{"formula": "rutile-phase TiO2 containing 2 Al in place of Ti and 1 vacant O site per 16 formula units", "case": "(101) epilayer, +1% biaxial strain, most stable atomic arrangement identified, sp. gr. P1", "xc": "DD-PBE0 on r2SCAN+rVV10 geometries", "remark": "not checked against measurements; the rutile cell can't hold a distortion that may lower it; for one orientation of the dopants", "computed band gap [eV]": 3.34}
{"formula": "Si(111) with a full layer of H, one on each top Si atom", "case": "etch step (*Si)3SiH + H(g) → (*Si)2SiH2 + *Si• (H• breaking the Si-Si back bond), 1.15 nm² supercell", "xc": "r2SCAN+rVV10", "remark": "this method missed its lab check on barriers; no saddle was found; semilocal DFT tends to lower or remove radicals' barriers", "activation barrier (from the start of the path) [eV]": 0.00}